Simulation summary

r2SCAN meta-GGA gives the (101) surface of TiSb2 (I4/mcm, No. 140) (outermost layer Sb, subsurface Ti) an isotropic part of the surface stress tensor (positive for tension) of 1.6 N/m.
r2SCAN with HSE06 band edges gives the H_i defect in Ge(SeO3)2 (P2_1/c, No. 14) a donor level (1+/0) above Ev of 3.21 eV, a donor level (1+/0) below Ec of 2.61 eV, an acceptor level (0/1-) above Ev of 4.21 eV and an acceptor level (0/1-) below Ec of 1.62 eV.